{"compound": "Sc2RuIn", "space_group": "P4/mmm", "system": "at 6 GPa", "method": "HSE", "remark": "without LO-TO splitting", "highest phonon wavenumber at q = 0 (without LO–TO splitting) [1/cm]": 329}
{"compound": "Sc4Au3In", "space_group": "R-3m", "system": "at 3 GPa", "method": "LDA", "density of states within about 0.2 eV of the Fermi energy [states/eV per atom]": 0.831}
{"compound": "As2OSeS", "space_group": "P1", "method": "RS-DDH", "remark": "doubtful: the cells may differ in a second way, such as a distortion that only some of them made, so their differences needn't come from the stated change", "computed energy band gap [eV]": 2.70}
{"compound": "yttrium nickel silicide YNi2Si2", "space_group": "I4/mmm, No. 139", "system": "biaxial ε_∥ = +1%, (110) plane", "method": "GGA-PBEsol", "lowest q = 0 optical phonon frequency ν_opt (minus sign if imaginary) [1/cm]": 135.2}
{"compound": "intermetallic Ta2MoZn", "space_group": "P4/mmm, No. 123", "method": "r²SCAN+SOC", "formation enthalpy [eV/atom]": -0.10}
{"compound": "HgCd4SSe4", "space_group": "Imm2, No. 44", "method": "GGA-PBEsol", "Θ_D (elastic) [K]": 178.2}
{"compound": "Ag2Te2Se", "space_group": "C2/m, No. 12", "method": "LDA", "density of states within about 0.2 eV of the Fermi energy [states/eV per atom]": 0.551}
{"compound": "intermetallic Hf2NbPt", "space_group": "Fm-3m, No. 225", "method": "WC", "density of states within about 0.2 eV of the Fermi energy [states/eV per atom]": 1.038, "Fermi velocity averaged over the Fermi surface [10⁵ m/s]": 2.870}